Computed values

Q: What does r²SCAN+rVV10 give for InTi₃N [Pm3̄m]?
A: The mass density is 6.18 g/cc, the decomposition energy (negative if stable) is 27 meV atom⁻¹, the E_coh per atom is 5.45 eV/atom and the electronic density of states at the Fermi level N(EF) is 0.44 per eV per atom.
As measured, it has a density of 6.15 g/cm³ (cubic, X-ray density).

Q: What does r2SCAN give for Cd₅Co₂Hf₄ [P2/m]?
A: The mass density is 10.81 g/cc, the decomposition energy (negative if stable) is 39 meV atom⁻¹, the E_coh per atom is 3.80 eV/atom and the electronic density of states at the Fermi level N(EF) is 0.56 per eV per atom.

Q: What does r2SCAN give for HfFeSi2 [Immm]?
A: The mass density is 8.64 g/cc, the decomposition energy (negative if stable) is 2 meV atom⁻¹, the E_coh per atom is 5.67 eV/atom and the electronic density of states at the Fermi level N(EF) is 0.41 per eV per atom.

Task: estimate the r²SCAN+rVV10 result for NbNiSi [Pnma].
Answer: mass density 7.47 g/cc, decomposition energy (negative if stable) -47 meV atom⁻¹, E_coh per atom 6.27 eV/atom and electronic density of states at the Fermi level N(EF) 0.60 per eV per atom

Q: What does r2SCAN give for InCu₄Sc [F4̄3m]?
A: The mass density is 7.97 g/cc, the decomposition energy (negative if stable) is -62 meV atom⁻¹, the E_coh per atom is 3.97 eV/atom and the electronic density of states at the Fermi level N(EF) is 0.07 per eV per atom.

Task: estimate the r2SCAN result for Hf3Se4 [P63/m].
Answer: mass density 8.30 g/cc, decomposition energy (negative if stable) 43 meV atom⁻¹, E_coh per atom 5.55 eV/atom and electronic density of states at the Fermi level N(EF) 0.20 per eV per atom

Task: estimate the r2SCAN result for ZnPt₃Y₄ [Pmm2].
Answer: mass density 9.32 g/cc, decomposition energy (negative if stable) 0 meV atom⁻¹, E_coh per atom 5.49 eV/atom and electronic density of states at the Fermi level N(EF) 0.57 per eV per atom

Task: estimate the r²SCAN+rVV10 result for AlLiGeSe₄ [I4̄].
Answer: mass density 4.13 g/cc, decomposition energy (negative if stable) 11 meV atom⁻¹ and E_coh per atom 3.72 eV/atom

Q: What does r2SCAN give for Ir₅Sc₃Si₂ [P4/mbm]?
A: The mass density is 12.20 g/cc, the decomposition energy (negative if stable) is 19 meV atom⁻¹, the E_coh per atom is 6.75 eV/atom and the electronic density of states at the Fermi level N(EF) is 0.24 per eV per atom.

Task: estimate the r2SCAN result for Ti₃Y₅N₈ [R3̄m].
Answer: mass density 5.84 g/cc, decomposition energy (negative if stable) 144 meV atom⁻¹, E_coh per atom 6.37 eV/atom and electronic density of states at the Fermi level N(EF) 0.29 per eV per atom

Q: What does r2SCAN give for Mg2GeSe4 [Pnma]?
A: The mass density is 4.33 g/cc, the decomposition energy (negative if stable) is -14 meV atom⁻¹ and the E_coh per atom is 3.48 eV/atom.

Q: What does r2SCAN give for Al₂MgGeN₄ [Pmn2₁]?
A: The mass density is 3.89 g/cc, the decomposition energy (negative if stable) is 5 meV atom⁻¹ and the E_coh per atom is 5.17 eV/atom.

Task: estimate the r2SCAN result for In24NbV7O56 [Fmm2].
Answer: mass density 6.41 g/cc, decomposition energy (negative if stable) 73 meV atom⁻¹ and E_coh per atom 4.94 eV/atom

Q: What does r2SCAN give for HfN [P6₃/mmc] (non-spin-polarized)?
A: The mass density is 13.77 g/cc, the E_coh per atom is 7.56 eV/atom and the electronic density of states at the Fermi level N(EF) is 0.10 per eV per atom.
Measurements on HfN (NaCl type, Fm-3m) find a cohesive energy of 7.99 eV per atom. Measurements on HfN (cubic, Fm-3m) find a density of 13.94 g/cm³ (theoretical (X-ray) density).

Q: What does r2SCAN give for NiLaAsO [P4/nmm]?
A: The mass density is 6.87 g/cc, the decomposition energy (negative if stable) is -70 meV atom⁻¹, the E_coh per atom is 5.62 eV/atom and the electronic density of states at the Fermi level N(EF) is 0.38 per eV per atom.

Task: estimate the r2SCAN result for La16SnSi23O72 [Cm].
Answer: mass density 4.22 g/cc, decomposition energy (negative if stable) 57 meV atom⁻¹ and E_coh per atom 6.68 eV/atom

Q: What does r2SCAN give for Ti₇CrZn₈N₁₆ [P1]?
A: The mass density is 4.95 g/cc, the decomposition energy (negative if stable) is 16 meV atom⁻¹ and the E_coh per atom is 4.87 eV/atom.

Q: What does r2SCAN give for SiAsS [P-1]?
A: The mass density is 3.02 g/cc, the decomposition energy (negative if stable) is 67 meV atom⁻¹ and the E_coh per atom is 3.85 eV/atom.

Task: estimate the r2SCAN result for IrMn₃Hf₂ [R3̄m].
Answer: mass density 12.40 g/cc, decomposition energy (negative if stable) -43 meV atom⁻¹, E_coh per atom 5.41 eV/atom and electronic density of states at the Fermi level N(EF) 0.72 per eV per atom

Q: What does r²SCAN+rVV10 give for ZnIn2Te4 [I-4]?
A: The mass density is 5.72 g/cc, the decomposition energy (negative if stable) is -17 meV atom⁻¹ and the E_coh per atom is 2.90 eV/atom.
In the lab, it shows a density of 5.83 g/cm³ (defect chalcopyrite).

Q: What does r2SCAN give for CaGeN₂ [I4̄2d]?
A: The mass density is 4.44 g/cc, the decomposition energy (negative if stable) is 6 meV atom⁻¹ and the E_coh per atom is 4.67 eV/atom.

Task: estimate the r2SCAN result for PbSrO₃ [P1̄].
Answer: mass density 6.93 g/cc, decomposition energy (negative if stable) 112 meV atom⁻¹ and E_coh per atom 4.45 eV/atom
As measured, PbSrO3 (orthorhombic distorted perovskite, Pnma) has a density of 7.79 g/cm³.

Q: What does r2SCAN give for ScPr₈Cs₂₄Sb₁₅O₄₈ [P3m1]?
A: The mass density is 5.14 g/cc and the decomposition energy (negative if stable) is 25 meV atom⁻¹.

Task: estimate the HSEsol result for Cd₈Si₈Sb₁₅O [C2].
Answer: mass density 5.48 g/cc and decomposition energy (negative if stable) 156 meV atom⁻¹